Q: What does DFT-r2SCAN give for an O atom (of a hydroxyl; neighbours In at 2.22 Å (which has 6 O), In at 2.26 Å (6 O), Zn at 2.29 Å (5 O); H at 0.973 Å; 0.97 Å from the defect) at interstitial H (charge +1; as a hydroxyl; nearest metals Zn at 2.3 Å, Zn at 2.5 Å, In at 2.7 Å, In at 2.7 Å and In at 2.7 Å) in In-Zn-O in the amorphous phase (In:Zn at. ratio 1:2) (remark: not checked against measurements; a learned potential made the glass; without the cell's charged background, about 0.2 eV higher per unit of positive charge; with the core hole its sign may differ)?
A: The initial-state O 1s binding-energy shift (relative to its element's mean in the defect-free film) is 0.67 eV and the initial-state O 1s binding-energy shift (relative to the same atom without the defect) is 1.14 eV.

Task: estimate the DFT-r2SCAN result for an O atom (bonded to 4 In; 3.73 Å from the defect) at interstitial H (charge -1; as a hydroxyl; nearest metals Zn at 2.6 Å, Zn at 2.6 Å, In at 2.7 Å, In at 2.7 Å and Zn at 3.0 Å) in In-Zn-O in the amorphous phase (In:Zn at. ratio 1:1) (remark: not checked against measurements; a learned potential made the glass; it may ionize in a larger cell; metals trap two of the electrons, and in HSE06 such forms are almost never as stable as charge +1; includes a lasting rearrangement of the glass; without the cell's charged background, about 0.2 eV higher per unit of positive charge; with the core hole its sign may differ).
Answer: initial-state O 1s binding-energy shift (relative to its element's mean in the defect-free film) -0.11 eV and initial-state O 1s binding-energy shift (relative to the same atom without the defect) -0.24 eV

Q: What does DFT-r2SCAN give for an O atom (bonded to 1 In and 2 Ga; 2.74 Å from the defect) at an O vacancy holding one H (charge -1; as H on metal; the missing O was bonded to 3 Ga; nearest metals Ga at 1.9 Å, Ga at 2.2 Å, Ga at 2.5 Å, Ga at 2.5 Å and Ga at 2.9 Å) in In-Ga-O in the amorphous phase (In:Ga at. ratio 1:2) (remark: not checked against measurements; a learned potential made the glass; metals trap two of the electrons, and in HSE06 such forms are almost never as stable as charge +1; includes a lasting rearrangement of the glass; without the cell's charged background, about 0.2 eV higher per unit of positive charge; with the core hole its sign may differ)?
A: The initial-state O 1s binding-energy shift (relative to its element's mean in the defect-free film) is -0.18 eV and the initial-state O 1s binding-energy shift (relative to the same atom without the defect) is -0.02 eV.

Q: What does DFT-r2SCAN give for an O atom (of a hydroxyl; neighbours In at 2.23 Å (which has 5 O), In at 2.23 Å (5 O), In at 2.27 Å (6 O); H at 0.988 Å; 0.99 Å from the defect) at interstitial H (charge +1; as a hydroxyl; nearest metals In at 2.6 Å, In at 2.8 Å, In at 2.9 Å, In at 2.9 Å and In at 3.1 Å) in In-Zn-O in the amorphous phase (In:Zn at. ratio 5:1) (remark: not checked against measurements; a learned potential made the glass; without the cell's charged background, about 0.2 eV higher per unit of positive charge; with the core hole its sign may differ)?
A: The initial-state O 1s binding-energy shift (relative to its element's mean in the defect-free film) is 1.20 eV and the initial-state O 1s binding-energy shift (relative to the same atom without the defect) is 1.33 eV.

Q: What does DFT-r2SCAN give for an O atom (bonded to 1 In and 2 Ga; 3.32 Å from the defect) at interstitial H (charge +1; as a hydroxyl; nearest metals Ga at 2.3 Å, Zn at 2.5 Å, Ga at 2.7 Å, In at 2.7 Å and Ga at 3.0 Å) in amorphous phase of In-Ga-Zn-O with 3:2:1 cation stoichiometry (remark: not checked against measurements; a learned potential made the glass; without the cell's charged background, about 0.2 eV higher per unit of positive charge; with the core hole its sign may differ)?
A: The initial-state O 1s binding-energy shift (relative to its element's mean in the defect-free film) is 0.52 eV and the initial-state O 1s binding-energy shift (relative to the same atom without the defect) is 0.01 eV.

Q: What does DFT-r2SCAN give for an O atom (bonded to 3 Ga; 3.08 Å from the defect) at interstitial H (charge -1; as a hydroxyl; nearest metals Ga at 2.3 Å, Ga at 2.3 Å, Ga at 2.4 Å, Ga at 2.5 Å and Ga at 2.9 Å) in Ga2O3 in the amorphous phase (remark: not checked against measurements; a learned potential made the glass; metals trap two of the electrons; includes a lasting rearrangement of the glass; without the cell's charged background, about 0.2 eV higher per unit of positive charge; with the core hole its sign may differ)?
A: The initial-state O 1s binding-energy shift (relative to its element's mean in the defect-free film) is -0.09 eV and the initial-state O 1s binding-energy shift (relative to the same atom without the defect) is -0.17 eV.

Task: estimate the DFT-r2SCAN result for an O atom (bonded to 1 In and 2 Ga; 2.59 Å from the defect) at interstitial H (charge -1; as H on metal; nearest metals Ga at 1.7 Å, Zn at 1.8 Å, Ga at 2.7 Å, Ga at 3.1 Å and In at 3.2 Å) in amorphous phase of In-Ga-Zn-O with 2:3:1 cation stoichiometry (remark: not checked against measurements; a learned potential made the glass; usually not the lowest form at this charge; without the cell's charged background, about 0.2 eV higher per unit of positive charge; with the core hole its sign may differ).
Answer: initial-state O 1s binding-energy shift (relative to its element's mean in the defect-free film) -0.18 eV and initial-state O 1s binding-energy shift (relative to the same atom without the defect) -0.24 eV

Task: estimate the DFT-r2SCAN result for an O atom (bonded to 4 In and 1 Zn; to 3 In and 1 Zn without the defect; 2.56 Å from the defect) at an O vacancy holding one H (charge +1; as H on metal; the missing O was bonded to 2 In and 2 Zn; nearest metals In at 1.8 Å, In at 2.1 Å, Zn at 2.4 Å, Zn at 2.7 Å and Zn at 2.9 Å) in amorphous phase of In-Ga-Zn-O with 5:1:6 cation stoichiometry (remark: not checked against measurements; a learned potential made the glass; includes a lasting rearrangement of the glass; without the cell's charged background, about 0.2 eV higher per unit of positive charge; with the core hole its sign may differ).
Answer: initial-state O 1s binding-energy shift (relative to its element's mean in the defect-free film) -0.11 eV and initial-state O 1s binding-energy shift (relative to the same atom without the defect) 0.33 eV

Q: What does DFT-r2SCAN give for an O atom (bonded to 3 In; 3.14 Å from the defect) at interstitial H (charge +1; as a hydroxyl; nearest metals Zn at 2.3 Å, Zn at 2.4 Å, In at 2.7 Å, Zn at 2.9 Å and In at 2.9 Å) in In-Zn-O in the amorphous phase (In:Zn at. ratio 2:1) (remark: not checked against measurements; a learned potential made the glass; without the cell's charged background, about 0.2 eV higher per unit of positive charge; with the core hole its sign may differ)?
A: The initial-state O 1s binding-energy shift (relative to its element's mean in the defect-free film) is -0.24 eV and the initial-state O 1s binding-energy shift (relative to the same atom without the defect) is 0.16 eV.

Task: estimate the DFT-r2SCAN result for an O atom (bonded to 3 Ga; 3.64 Å from the defect) at an O vacancy holding two H (charge +2; as one H on metal and a hydroxyl; the missing O was bonded to 2 Ga and 1 Zn; nearest metals Ga at 1.8 Å, Ga at 2.1 Å, Zn at 2.5 Å, Ga at 2.9 Å and Ga at 3.1 Å) in amorphous Ga-Zn oxide (Ga:Zn = 5:1) (remark: not checked against measurements; a learned potential made the glass; without the cell's charged background, about 0.2 eV higher per unit of positive charge; with the core hole its sign may differ).
Answer: initial-state O 1s binding-energy shift (relative to its element's mean in the defect-free film) 0.19 eV and initial-state O 1s binding-energy shift (relative to the same atom without the defect) 0.04 eV

Q: What does DFT-r2SCAN give for an O atom (bonded to 3 In; 2.13 Å from the defect) at interstitial H (charge +1; as a hydroxyl; nearest metals In at 2.5 Å, In at 2.6 Å, In at 2.6 Å, In at 2.8 Å and In at 3.1 Å) in amorphous In-Ga-Zn oxide (In:Ga:Zn = 10:1:1) (remark: not checked against measurements; a learned potential made the glass; includes a lasting rearrangement of the glass; without the cell's charged background, about 0.2 eV higher per unit of positive charge; with the core hole its sign may differ)?
A: The initial-state O 1s binding-energy shift (relative to its element's mean in the defect-free film) is -0.14 eV and the initial-state O 1s binding-energy shift (relative to the same atom without the defect) is 0.13 eV.

Task: estimate the DFT-r2SCAN result for an O atom (of a hydroxyl; neighbours Zn at 2.04 Å (which has 4 O), Zn at 2.05 Å (4 O), Zn at 2.12 Å (4 O); H at 0.979 Å; 0.98 Å from the defect) at interstitial H (charge +1; as a hydroxyl; nearest metals Zn at 2.3 Å, Zn at 2.4 Å, Ga at 2.5 Å, Zn at 2.5 Å and Zn at 2.5 Å) in Ga-Zn-O in the amorphous phase (Ga:Zn at. ratio 1:2) (remark: not checked against measurements; a learned potential made the glass; without the cell's charged background, about 0.2 eV higher per unit of positive charge; with the core hole its sign may differ).
Answer: initial-state O 1s binding-energy shift (relative to its element's mean in the defect-free film) 1.13 eV and initial-state O 1s binding-energy shift (relative to the same atom without the defect) 1.86 eV

Q: What does DFT-r2SCAN give for an O atom (bonded to 2 In and 1 Ga; 3.36 Å from the defect) at an O vacancy (charge +2; the missing O was bonded to 3 In; nearest metals In at 2.3 Å, In at 2.6 Å, Ga at 2.9 Å, In at 3.3 Å and Ga at 3.4 Å) in In-Ga-O in the amorphous phase (In:Ga at. ratio 2:1) (remark: not checked against measurements; a learned potential made the glass; without the cell's charged background, about 0.2 eV higher per unit of positive charge; with the core hole its sign may differ)?
A: The initial-state O 1s binding-energy shift (relative to its element's mean in the defect-free film) is -0.40 eV and the initial-state O 1s binding-energy shift (relative to the same atom without the defect) is -0.01 eV.

Task: estimate the DFT-r2SCAN result for an O atom (bonded to 2 In and 1 Ga; 2.74 Å from the defect) at an O vacancy holding one H (charge -1; as H on metal; the missing O was bonded to 2 In, 1 Ga and 1 Zn; nearest metals Zn at 2.0 Å, In at 2.2 Å, In at 2.3 Å, Ga at 2.5 Å and Ga at 3.3 Å) in amorphous phase of In-Ga-Zn-O with 4:1:1 cation stoichiometry (remark: not checked against measurements; a learned potential made the glass; it may ionize in a larger cell; metals trap two of the electrons, and in HSE06 such forms are almost never as stable as charge +1; without the cell's charged background, about 0.2 eV higher per unit of positive charge; with the core hole its sign may differ).
Answer: initial-state O 1s binding-energy shift (relative to its element's mean in the defect-free film) -0.22 eV and initial-state O 1s binding-energy shift (relative to the same atom without the defect) -0.33 eV

Q: What does DFT-r2SCAN give for an O atom (neighbours Ga at 1.80 Å (which has 4 O), Ga at 1.83 Å (5 O); 2.92 Å from the defect) at an O vacancy holding one H (charge -1; as H on metal; the missing O was bonded to 3 Ga; nearest metals Ga at 1.7 Å, Ga at 1.7 Å, Ga at 1.7 Å, Ga at 3.5 Å and Ga at 3.7 Å) in amorphous phase of In-Ga-Zn-O with 1:4:1 cation stoichiometry (remark: not checked against measurements; a learned potential made the glass; metals trap two of the electrons, and in HSE06 such forms are almost never as stable as charge +1; without the cell's charged background, about 0.2 eV higher per unit of positive charge; with the core hole its sign may differ)?
A: The initial-state O 1s binding-energy shift (relative to its element's mean in the defect-free film) is -1.20 eV and the initial-state O 1s binding-energy shift (relative to the same atom without the defect) is -0.86 eV.